Calculations on the tantalum(110)/gadolinium tantalate (010) interface with r2SCAN+rVV10 with HSE06 band edges (remark: this method failed a lab check: a barrier's change between two metals on one substrate; 4f levels left out) yield an electron barrier height of 1.18 eV and a hole barrier height of 4.42 eV. Calculations on the copper germanium telluride (010)/magnesium scandium sulfide (110) interface with r2SCAN+rVV10 with HSE06 band edges (remark: this method failed a lab check: a barrier's change between two metals on one substrate) yield an electron barrier height of 1.17 eV and a hole barrier height of 1.44 eV.